Formula & Symmetry & System & Theory & Result \\
\hline
monoclinic Hg5Se4Te4Zn3 & Cm & P1 ordering, 50% unlike pairs & r2SCAN & average volume per atom 29.8 A^3/atom \\
tetragonal F8Li2U & I4/mmm & - & MGGAC & calculated lowest direct band-gap energy E_dir 3.569 eV \\